Simulation summary

| Formula | Space group | System | Functional | Result |
|---|---|---|---|---|
| Ti6GaN | - | (11-20)-oriented slab, around 12 Å in thickness, indices relative to the ordered structure's axes, outermost Ti exchanged for Zr | r2SCAN meta-GGA | electronic density of states near the Fermi level (within about 0.2 eV) 1.072 states/eV per atom |
| (001) Pd4P surface | I4_1/a | 8.3-Å-thick slab | r2SCAN+SOC | electronic density of states near the Fermi level (within about 0.2 eV) 0.435 states/eV per atom |
| HfZrNb2N4 | P3m1 | (11-20) surface, 6.1 Å film | DFT (PBEsol) | electronic density of states near the Fermi level (within about 0.2 eV) 0.651 states/eV per atom |
| inverse Heusler Mn2CoSb | - | - | PBEsol+SOC | electronic density of states near the Fermi level (within about 0.2 eV) 0.790 states/eV per atom; maximum site-projected spin moment 2.929 μB; maximum absolute site-resolved orbital moment m_orb 0.036 μB |
| NbSn2 | I4/mcm | - | HSEsol | electronic density of states near the Fermi level (within about 0.2 eV) 0.480 states/eV per atom |
| Sc4ZrCu5 | P4/mmm | - | DFT (PBEsol) | electronic density of states near the Fermi level (within about 0.2 eV) 0.836 states/eV per atom; GH 39.65 GPa; modulus of elasticity (Hill average) 105.4 GPa; single-crystal elastic constant C11 135.3 GPa; single-crystal elastic constant C12 90.00 GPa; single-crystal elastic constant C13 81.98 GPa |
| Co3Cu2 | R-3m | - | r2SCAN meta-GGA | electronic density of states near the Fermi level (within about 0.2 eV) 0.556 states/eV per atom; spin polarization near EF -51.47 %; maximum site-projected spin moment 1.903 μB |
| (110) CaY4Rh5 surface | P4/mmm | 9.6-Å-thick slab | r2SCAN meta-GGA | electronic density of states near the Fermi level (within about 0.2 eV) 0.570 states/eV per atom |